DFT (r2SCAN) predicts that AlCoGa4 (space group I4/mcm) has a D(EF) of 0.38 per eV per atom.
DFT (r2SCAN) predicts that Ag2Cs2F7K (space group I4/mmm) has a D(EF) of 0.21 per eV per atom.
DFT (r2SCAN) gives Ti2Ni2In (space group P4/mbm) a D(EF) of 0.53 per eV per atom.
DFT (r2SCAN) gives Ca3Cu3Ge (space group C2/m) a D(EF) of 0.45 per eV per atom.
DFT (r2SCAN) predicts that AgBa8Pt2Rh (space group P2/m) has a D(EF) of 0.35 per eV per atom.
DFT (r2SCAN) gives dimolybdenum nitride (space group P63/mmc) a D(EF) of 0.80 per eV per atom.
DFT (r2SCAN) predicts that Ga4PtSr2Zn3 (space group P-4m2) has a D(EF) of 0.41 per eV per atom.
DFT (r2SCAN) gives BiTiZr4 (space group C2/c) a D(EF) of 1.01 per eV per atom.
r2SCAN+rVV10 gives CoLa3Te (space group Pnma) a D(EF) of 0.41 per eV per atom.
DFT (r2SCAN) predicts that MnNiTa4 (space group I422) has a D(EF) of 0.78 per eV per atom.
DFT (r2SCAN) gives Ba3In7Ga4 (space group C2/m) a D(EF) of 0.39 per eV per atom.
DFT (r2SCAN) gives CrMnPt2 (space group Pmmm) a D(EF) of 0.53 per eV per atom.